At the harmonic transition-state theory on r2SCAN+rVV10//rev-vdW-DF2 level, *TiF<sub>4</sub> + *AlH<sub>3</sub> → *AlH<sub>3</sub>F + *TiF<sub>3</sub> on Al-terminated Al<sub>3</sub>Ti(110) (remark: the same calculation in rev-vdW-DF2 missed its lab check on barriers) shows a log10 of the forward rate constant in site⁻¹ s⁻¹ at 200 °C and unit coverages of 1.4, a log10 of the forward rate constant in site⁻¹ s⁻¹ at 300 °C and unit coverages of 3.4 and a log10 of the forward rate constant in site⁻¹ s⁻¹ at 400 °C and unit coverages of 4.8. According to harmonic transition-state theory on RPBE//rev-vdW-DF2, the elementary step CH<sub>3</sub>C(C)C(CC)CHCHCC* + * → CCCHCHCCC* + CH<sub>3</sub>CC* on Ru(0001) has a 200 °C forward rate constant, log10(k/s⁻¹) of 4.7, a 300 °C forward rate constant, log10(k/s⁻¹) of 6.2, a 400 °C forward rate constant, log10(k/s⁻¹) of 7.4 and a log10 of the reverse reaction rate per site in s⁻¹ at unit coverages and 300 °C of 3.4. According to harmonic transition-state theory on rev-vdW-DF2, AlHCl<sub>2</sub>(a) → AlHCl(a) + Cl(a) on the Al-terminated (001) face of θ-CuAl<sub>2</sub> (remark: this method missed its lab check on barriers) has a 200 °C forward rate constant, log10(k/s⁻¹) of 10.3, a 300 °C forward rate constant, log10(k/s⁻¹) of 10.7, a 400 °C forward rate constant, log10(k/s⁻¹) of 11.0, a log10 of the reverse reaction rate per site in s⁻¹ at unit coverages and 300 °C of 10.8 and a log10 of the reactive sticking coefficient at 300 °C of 0.0. At the harmonic transition-state theory on optB88-vdW//rev-vdW-DF2 level, Ti(CH<sub>3</sub>)Cl<sub>3</sub>* + AlH<sub>2</sub>* -> Ti(CH<sub>3</sub>)Cl<sub>2</sub>* + AlH<sub>2</sub>Cl* on γ-TiAl(110) with Al termination (remark: the same calculation in rev-vdW-DF2 missed its lab check on barriers) shows a log10 of the forward rate constant in site⁻¹ s⁻¹ at 200 °C and unit coverages of 8.8, a log10 of the forward rate constant in site⁻¹ s⁻¹ at 300 °C and unit coverages of 9.5 and a log10 of the forward rate constant in site⁻¹ s⁻¹ at 400 °C and unit coverages of 10.0.